DFT results

ordered Pd2OBr0.25Cl1.75 (P1, #1) by Meep, on r2SCAN with the gap of HSE06 -> extinction ratio of the wire-grid polariser at a wavelength of 193 nm 42.8 dB, TM transmittance of the wire-grid polarizer at 193 nm 29 %